Calculated properties

Task: estimate the HSE06 result for S on Al's site in Al5As3S3 (space group Pmm2) (site 1a at 0 0 0).
Answer: (-3/-1) CTL above the VBM 1.99 eV and (-3/-1) CTL below the CBM 0.32 eV

Task: estimate the r2SCAN result for a neutral hafnium-site vacancy in B1 hafnium(III) nitride (hafnium chemical potential at its upper limit).
Answer: E<sub>form</sub> 1.2 eV

Q: What does r2SCAN give for a (100)-oriented surface of Ba<sub>4</sub>Hf<sub>3</sub>TiO<sub>12</sub> (space group Amm2) (terminated by BaO over HfO<sub>2</sub>, BaO, HfO<sub>2</sub>, BaO and HfO<sub>2</sub>, from the bulk band edges)?
A: The conduction band minimum below the vacuum level is 0.5 eV.

Q: What does r2SCAN give for a (001)-oriented surface of NdRhSi<sub>2</sub> (space group Cmcm) (terminated by NdRhSi<sub>2</sub> over NdRhSi<sub>2</sub>)?
A: The specific surface energy is 1.4 J m⁻².